Computed values

monoclinic Ru₄Ag₄O₁₃ in P2/c, no. 13, compare: elements by GGA-PBEsol -> V_PBEsol 11.96 Å^3/atom, PBEsol formation enthalpy ΔH_f at 0 K -0.650 eV atom⁻¹, highest PBEsol on-site magnetic moment 0.00 Bohr magnetons
ScVFe2 in Fm-3m, compare: elements by GGA-PBEsol -> V_PBEsol 12.61 Å^3/atom, PBEsol formation enthalpy ΔH_f at 0 K -0.131 eV atom⁻¹, highest PBEsol on-site magnetic moment 0.00 Bohr magnetons
hexagonal BeSrSi in P6₃/mmc, no. 194, compare: mixture by GGA-PBEsol -> V_PBEsol 20.92 Å^3/atom, PBEsol formation enthalpy ΔH_f at 0 K -0.289 eV atom⁻¹
monoclinic PbGe₂₄Si₁₁O₇₂ in P2, no. 3, compare: mixture by GGA-PBEsol -> V_PBEsol 15.28 Å^3/atom, PBEsol formation enthalpy ΔH_f at 0 K -1.964 eV atom⁻¹